We ran PBE on monoclinic Mg$_3$CdZn$_2$O$_6$ (space group No. 8) ((001) biaxial strain, ε = +2%) and found that its volume is 13.2 Å3/atom.
We ran PBE on orthorhombic monostrontium ruthenate (space group No. 74) and found that its lattice parameter a is 5.567 Å, its cell parameter along the b axis is 7.876 Å, its unit cell dimension c is 5.661 Å, its ρ is 6.333 g cm⁻³ and its mean nearest-neighbour (NN) spacing is 2.100 Å. In the lab, SrRuO3 (orthorhombic, Pnma) shows a density of 6.484 g/cm³.